DFT results

TiPdNiSi [F-43m, #216]
functional: HSE06
theoretical band gap: 0.00 eV

HfO2 [P42/nmc]
functional: M06-2X
theoretical band gap: 9.29 eV
measured: HfO2 (monoclinic, P21/c): band gap = 6.0 eV (approximate)